Calculated properties

tetragonal Mg₂ScTiRh₂Pt₂ (P4̄2m)
functional: PET-OMAD-S (machine-learned potential)
remark: doubtful: the cell and its end members may not have kept one structure
energy of mixing from MgScRhPt and MgTiRhPt in the P-42m structure: 8.208 meV/atom